{"compound": "NiAs-type niobium monosulfide", "system": "(10-10) surface, 14.1-Å-thick slab", "method": "mBEEF", "workfunction [eV]": 4.17}
{"compound": "Ca3Pt4Ga2", "space_group": "C2/m, no. 12", "system": "(110) surface, 7.8-Å-thick slab", "method": "HSEsol", "workfunction [eV]": 3.40}
{"compound": "Y2Sc2AlN5", "space_group": "C2/m, no. 12", "system": "(100) surface, 9.4-Å-thick slab", "method": "DFT (PBEsol)", "workfunction [eV]": 3.03}
{"compound": "InSb2Se", "system": "neutral antisite Se on the In sublattice (SeIn) in a sheet, 36-atom host supercell", "method": "DFT (r2SCAN)", "remark": "doubtful", "workfunction [eV]": 5.51}
{"compound": "Au2Ag2SnBi", "space_group": "I4mm, no. 107", "system": "(100) surface, 4.1-Å-thick slab", "method": "DFT (LDA)", "workfunction [eV]": 4.01}
{"compound": "Zr5Ag", "space_group": "P4/mmm", "system": "(101) surface, 12.2 Å film", "method": "DFT (r2SCAN)", "workfunction [eV]": 3.38}
{"compound": "NbFeNiGa", "space_group": "I-4m2", "system": "(100) surface, 7.7 Å film", "method": "r²SCAN+rVV10", "workfunction [eV]": 4.44}
{"compound": "Ti3TaNb", "space_group": "C2/m", "system": "(110) surface, 6.4 Å film", "method": "hybrid DFT (HSE06)", "workfunction [eV]": 3.54}
{"compound": "NbNi4Al5", "space_group": "P4/mmm, no. 123", "system": "(101) surface, 8.4-Å-thick slab", "method": "MS0", "workfunction [eV]": 4.33}
{"compound": "WCr", "system": "(001) surface slab, ca. 12 Å thick, outermost tungsten exchanged for molybdenum", "method": "DFT (PBEsol)", "workfunction [eV]": 4.13}
{"compound": "Y3Pd3Ag2", "space_group": "P6_3/mcm, no. 193", "system": "(10-11) surface, 6.6-Å-thick slab", "method": "hybrid DFT (HSE06)", "workfunction [eV]": 3.23}
{"compound": "ScMoO2", "space_group": "R-3m", "system": "(11-20) surface, 4.5 Å film", "method": "r²SCAN+rVV10", "remark": "doubtful: a missing or small moment may come from starting with too little spin, or none", "workfunction [eV]": 2.76}
{"compound": "Sc4RhAu2Ag", "space_group": "R-3m, no. 166", "system": "(11-20) surface, 4.7-Å-thick slab", "method": "HSE03", "workfunction [eV]": 3.45}
{"compound": "Sc6Zn5Sn", "space_group": "Cmmm", "system": "(010) surface, 7.1 Å film", "method": "HSEsol", "workfunction [eV]": 3.95}
{"compound": "indium(I) selenide", "space_group": "P6_3/mmc, no. 194", "system": "(0001) surface, 22.5-Å-thick slab", "method": "hybrid DFT (HSE06)", "remark": "doubtful: this k-mesh is coarse for a metal", "workfunction [eV]": 3.42}
{"compound": "Pt2Ag5", "system": "(100) film, about 9 Å thick ({310} on the underlying cubic axes), with Hg for the outermost Ag", "method": "DFT (LDA)", "workfunction [eV]": 5.29}